Simulation summary

crystal & case & theory & remark & shortest C–Mo bond length between adsorbate and surface [Å] & shortest H–Mo bond length between adsorbate and surface [Å] & r$_{max}$(C–H), adsorbate-internal bonds [Å] \\
\hline
CH$_3$ on the (110) surface of molybdenum precovered with 5.3 chlorine atoms per nm² & surface cell area 1.12 nm² & rev-vdW-DF2 & the layer rearranges into a higher form than its reference, and a lower one may exist & 2.31 & 2.14 & 1.14 \\